Calculated properties

According to HSE06, the (11-20) surface of Al2PSb (R3m) (8.2 Å film) has an ionization potential of 5.52 eV.
According to r2SCAN, CaRu2S5O (Cm) (remark: doubtful: it includes the strain energy of another functional's geometry) has an E_f of -0.81 eV atom⁻¹.